DFT results

| Compound | Space group | System | Method | Remark | Result |
|---|---|---|---|---|---|
| AlCl3 on the fluorinated (001) surface of monoclinic HfO2 carrying 7.6 bridging F atoms per nm² | - | undissociated, 0.95 molecules/nm² | r2SCAN+rVV10 | one of several forms of this termination; the surface is metastable, as it has a lower form | surface preparation energy (distortion to the adsorption geometry) 0.78 eV; adsorbate contribution to the deformation energy 0.81 eV; interaction term of the adsorption energy, with adsorbate and surface in their deformed geometries -4.01 eV; nonlocal correlation contribution to the adsorption energy (dispersion) -0.43 eV; zero-point vibrational energy difference upon adsorption 0.04 eV; maximum adsorbate vibrational wavenumber (harmonic approximation) 784 cm⁻¹ |
| zinc-blende GaAs | - | interstitial Ir atom, spin magnetic moments of 1 and 2 μB in charge states +2 and +1, respectively | HSE06 | the spin is unsure | (2+/+) CTL above the VBM 0.16 eV; (2+/+) CTL below the CBM 1.19 eV |
| CHF3 adsorbed on hydroxylated m-ZrO2(-111), 4.5 bridging OH nm⁻² | - | undissociated, 0.75 molecules/nm² | HSE06-D3//r2SCAN+rVV10 | not checked against measurements | adsorption energy (negative if bound) -0.52 eV |
| bare W(110) | - | surface W atom (bonded to H and 10 W, and to Si of the adsorbate; level with the adsorbate-free surface's top heavy atom) beside reacted SiHCl3 (split into Cl2HSi (on W) and Cl (on W)), coverage 0.88 per nm² | r2SCAN+rVV10 | other products may be lower | W-H bond distance 1.83 Å; smallest bonded W–W distance 2.70 Å; W-W bond length (max) 3.23 Å; tungsten–silicon bond distance to the adsorbate 2.48 Å |
| aqueous etching reaction in which HF acts with ethanoic acid to split the Si–N bond of Si(NH2)2F-NHSiH3 (a model cluster for Si3N4) | - | reactants plus 3 explicit H2O, preformed etchant complex conc. 1 M, associative mechanism | r2SCAN-D4/SMD//B3LYP-D4 | this method missed its lab check; the change with temperature is unreliable; probably overstates the barrier, as another protonated group would leave first; ωB97M-V's Si-N barriers are far below those from measured etch rates | per-bond log10 TST rate (rate in s⁻¹) for 1 M preassociated etchant at T = 80 °C 5.9 |
| elementary step CpAl(CH3CH(CH2)CH3)2* → CpAl(CH3CH(CH2)CH3)* + CH3CH(CH2)CH3* over Al3Sc(111) with mixed Al/Sc termination | - | - | harmonic transition-state theory on optB88-vdW//rev-vdW-DF2 | the same calculation in rev-vdW-DF2 missed its lab check on barriers | 200 °C forward rate constant, log10(k/s⁻¹) 6.9; 300 °C forward rate constant, log10(k/s⁻¹) 7.9; 400 °C forward rate constant, log10(k/s⁻¹) 8.6; common logarithm of the rate constant of the back reaction in s⁻¹ per site, at 300 °C and unit coverages 6.4; log10 of the reactive sticking coefficient at 300 °C 0.0 |
| amorphous In-Ga oxide (In:Ga = 2:1) | - | O atom (bonded to 3 In and 1 Ga; 3.83 Å from the defect) at interstitial H (charge -1; as H on metal; nearest metals Ga at 1.8 Å, In at 1.8 Å, In at 2.9 Å, Ga at 3.0 Å and Ga at 3.3 Å) | HSE06 on r2SCAN geometries | such values missed their lab check; a learned potential made the glass; usually not the lowest form at this charge | oxygen-17 quadrupolar coupling C_Q -1.63 MHz |
| Mo(110), with half a layer of O in threefold hollows (2×1) | - | intact adsorbed TiCl4, coverage 0.89 per nm² | r2SCAN on r2SCAN+rVV10 geometries | partly dissociated, with a bond stretched by over 18%; at best metastable, as a reacted form is lower | work function after adsorption 5.53 eV |
| CH3N(CH3)CH2CN(CH3)CH3_ads on nickel (111) | - | - | RPBE//rev-vdW-DF2 | the same calculation in rev-vdW-DF2 missed its lab check | formation energy relative to CH4(g), NH3(g) and H2(g) 8.24 eV |
| Si-H oxidation in Si(GeH3)2(OH)-H (SiGe model cluster) by CH3COOOH(aq) | - | 3 additional explicit water molecules, 1 M etchant, stepwise oxidation | PBE0-D3(BJ)/SMD//B3LYP-D4 | this method missed its lab check; the change with temperature is unreliable | common logarithm of the transition-state theory (TST) rate per bond per second in 1 molar etchant at 80 °C -1.1 |
| amorphous InGaZnO4 of low density (5.24 g/cm³) | - | O atom (neighbours Ga at 1.83 Å (which has 4 O), Zn at 2.02 Å (4 O), In at 2.08 Å (5 O); 2.63 Å from the defect) at interstitial H (charge -1; as H on metal; nearest metals Ga at 1.5 Å, Ga at 2.8 Å, Zn at 3.0 Å, Ga at 3.1 Å and Zn at 3.7 Å) | r2SCAN | such values missed their lab check; a learned potential made the glass; usually not the lowest form at this charge | oxygen-17 quadrupolar coupling C_Q 4.05 MHz; asymmetry parameter η of the electric field gradient tensor 0.72 |
| insertion channel of the gas-phase SiF2 + SiCl4 reaction leading to SiCl3SiClF2 | - | - | transition-state theory with Eckart tunneling on PBE0-D3(BJ)//ωB97X-D3(BJ) | the same calculation in ωB97M-V missed its lab check on rates; may be far slower at low pressure | log₁₀ of the second-order rate constant (cm³ molecule⁻¹ s⁻¹) in the infinite-pressure limit at 100 °C -21.7; log₁₀ of the second-order rate constant (cm³ molecule⁻¹ s⁻¹) in the infinite-pressure limit at 200 °C -20.1; log₁₀ of the second-order rate constant (cm³ molecule⁻¹ s⁻¹) in the infinite-pressure limit at 300 °C -19.1; log₁₀ of the second-order rate constant (cm³ molecule⁻¹ s⁻¹) in the infinite-pressure limit at 400 °C -18.3 |
| aqueous-phase reaction between HF and Si(OH)3(NH2) forming NH3 and SiF(OH)3 | - | in pure water, 1 M undissociated molecules, continuum solvation only | PBE0-D3(BJ)/SMD//B3LYP-D4 | checked against only a few measurements; the continuum hydrates HF too weakly | free energy of reaction ΔGr (T = 25 °C) -75.1 kJ mol⁻¹ |
| Ru_i in amorphous Si4O5N2 | - | q = +3, midgap Fermi level, mean over the most stable site in each supercell | DD-PBE0 on r2SCAN geometries | not checked against measurements; a learned potential made the glass | incorporation energy relative to an isolated Ru atom 2.51 eV |
| amorphous SiO2 with 4.1 OH/nm² | - | (diethylamino)trimethylsilane adsorbed, surface cell area 1.45 nm² | HSE06-D3(BJ)//r2SCAN+rVV10 | not checked against measurements; one patch of a glass that a learned potential made; the slab has a lower form | ΔE_ads for the molecularly adsorbed state (negative = stable) -1.11 eV |
| clean C54-TiSi2(001) | - | reaction MoCl5 → MoCl4* + Cl* at a full inhibitor layer of acetic acid (bound by AcOH → C2H3O2* + H*; 3.2 per nm²), surface cell area 1.57 nm² | r2SCAN+rVV10 | an unconfirmed saddle; the slab has a lower form | transition-state Bader charge of the reacting Ti atom 1.46 e; transition-state Bader charge of the reacting Si atom -0.12 e; transition-state Bader charge of the reacting Mo atom 1.46 e; transition-state Bader charge of the reacting Cl atom -0.61 e |
| BaHg | Pm-3m, cubic | after r2SCAN structural relaxation | LAK | - | product of bulk resistivity and electron mean free path, ρ₀λ, for constant mean free path 14.3 ×10⁻¹⁶ Ω m² |
| wurtzite GaN | P63mc | Ga on N's site, charge +1, spin 3/2, about C3v symmetry, nucleus: Ga with 4 N at 1.92 to 1.95 Å, 4.99 Å from the atom with the most spin, mean of 6 alike | r2SCAN on HSE06 geometries | - | ⁶⁹Ga quadrupole coupling constant -7.64 MHz; atomic spin population (Voronoi partitioning) 0.008 electrons |
| an O vacancy near the interface of orthorhombic Hf0.5Zr0.5O2(100) on amorphous SiO2 | - | 0.3 Å into the orthorhombic Hf0.5Zr0.5O2 from interface 1 | r2SCAN | one site in one model; shallow levels aren't counted | thermodynamically stable charge state at EF = E_VBM of orthorhombic Hf0.5Zr0.5O2 2 e; stable charge q for EF at the CBM of orthorhombic Hf0.5Zr0.5O2 -2 e |
| amorphous phase of In-Ga-Zn-O with 3:2:1 cation stoichiometry | - | Ga atom (bonded to 4 O; 2.60 Å from the defect) at an O vacancy (charge +2; the missing O was bonded to 2 In and 1 Ga; nearest metals In at 2.0 Å, In at 2.4 Å, Ga at 2.6 Å, Ga at 3.0 Å and Ga at 3.4 Å) | LAK on r2SCAN geometries | such values missed their lab check; a learned potential made the glass | ⁷¹Ga quadrupolar coupling constant C_Q 22.4 MHz |
| one Na atom on free-standing pristine monolayer 1H-NbS2 | - | at the transition state for passing through | rev-vdW-DF2 | - | d⊥ from the sheet mid-plane 0.75 Å; Bader charge on the Na atom 0.79 e; Hirshfeld magnetic moment of Na 0.00 μ_B; total magnetisation 0 μ_B; shortest Na-S distance 2.43 Å; shortest Na-Nb distance 2.83 Å |
| gaseous BiI3 in the saturated vapor over solid BiI3 | - | layered, space group R-3, Z = 2 per primitive cell | rev-vdW-DF2 | this method missed its lab check on differences between like compounds; melting and decomposition are ignored; this functional's sublimation energies depend on the pseudopotentials | amount fraction at the temperature at which the equilibrium vapour pressure is 1 Torr 1 |
| gas-phase reaction InH2(hmds) → InH2 + hmds | - | hmds: bis(trimethylsilyl)amido | a collision-limit estimate on CCSD(T)//PBE0-D3(BJ) | not checked against measurements | log10 of an upper bound on the high-pressure rate constant in s⁻¹ at 200 °C -19.8; log10 of an upper bound on the high-pressure rate constant in s⁻¹ at 300 °C -13.0; log10 of an upper bound on the high-pressure rate constant in s⁻¹ at 400 °C -8.3 |
| surface step CH2CH* + O* → C2H2* + OH* on the (111) face of iridium | - | - | RPBE//rev-vdW-DF2 | not checked against measurements | surface reaction energy ΔE, each adsorbate in its own cell -0.09 eV |